A sheet of MgSn4GeO6 was studied in HSE06 (remark: doubtful: it includes the strain energy of another functional's geometry), where its energy of mixing from MgSn5O6 and MgGe5O6 as such sheets equals 1.277 meV/atom.